We ran DFT (PBEsol) on adsorbed atomic I on the (111) surface of Cu (Fm-3m) (unreconstructed, with the A step (close-packed, with a square microfacet), on the vicinal (557) surface with terraces 12.4 Å wide, one I per 7.6 Å of step, with I in the terrace's middle, in an hcp hollow, bonded to 3 Cu of the terrace) (remark: not checked against measurements) and found that its energy relative to the most stable terrace site is 0.04 eV.